DFT results

The band of the symmetric Si-C stretch of CH3 bonded to Si (mixed with the motion of the slab's own bonds; one mode per cell) at the reacting site after the step SiMe3(NMe2) → SiMe3* + NMe2* on dehydroxylated α-quartz SiO2(0001) with a siloxane-bridge termination (in-plane cell area of 1.4 nm²) was studied in PBEsol (remark: not checked against measurements; the product may have lower forms; less sure, as it couples to atoms that were held; rough, from few k-points), where its sum of the two in-plane components of the infrared intensity per cell equals 6.8 km/mol.